DFT results

Compound & Symmetry & Method & Result \\
\hline
WO(P2O7) & C2/m, monoclinic & r2SCAN+rVV10 & electron effective mass along b 0.46 mₑ; electron effective mass along a direction 15° from [001] 6.7 mₑ; effective mass of electrons at an angle of 15° to the normal of the (100) plane 28 mₑ \\
silver lead uranium sulfide (AgPb2US5) & Cmc21, orthorhombic & r2SCAN+rVV10 shifted to the HSE06 gap & index of refraction along a at a wavelength of 589 nm 3.47; refractive index nb at 589 nm 3.60; c-axis refractive index at 589 nm 3.12 \\
strontium platinum copper germanide (Sr2Pt4CuGe3) & P-4m2, tetragonal & r²SCAN & ⟨V_Bader⟩(Sr) 17.4 Å³; ⟨V_Bader⟩(Pt) 24.0 Å³; ⟨V_Bader⟩(Cu) 13.8 Å³; ⟨V_Bader⟩(Ge) 16.2 Å³ \\
tantalum iron silicide (Ta2FeSi2) & C2/m, monoclinic & r²SCAN & electric field gradient (EFG) Vzz at iron nuclei 3.92 ×10²¹ V/m²; (Vxx − Vyy)/Vzz at the Fe site 0.22 \\
Li2MnGeO4 & Pmn21, orthorhombic & r2SCAN+U & energy above the convex hull 0.0 meV/atom; ρ_calc 3.83 g/cm^3 \\
CsCO3 & P21/c, monoclinic & r²SCAN & average volume per atom 17.9 A^3/atom \\
C8H6CrO4 & P-1 & r2SCAN+rVV10 & formation energy -0.35 eV per atom \\
nickel gallium germanide (Ni6GaGe) & Fm-3m, cubic & r²SCAN & electric field gradient (EFG) Vzz at nickel nuclei -3.15 ×10²¹ V/m²; (Vxx − Vyy)/Vzz at the Ni site 0.59; abs(CQ) for Ni 12.3 MHz; highest ν_NQR(Ni) 6.51 MHz; electric field gradient (EFG) Vzz at gallium nuclei 0.00 ×10²¹ V/m²; electric field gradient (EFG) Vzz at germanium nuclei 0.00 ×10²¹ V/m² \\